Within LDA, Cr5Al (P4/mmm, no. 123) is found to have a net magnetization of 0.00 μB per atom.

Within PBEsol, dinickel germanide (Ni2Ge) (P6_3/mmc, no. 194) ((0001) in-plane biaxial strain of -2%) is found to have a computed Eg of 0.00 eV.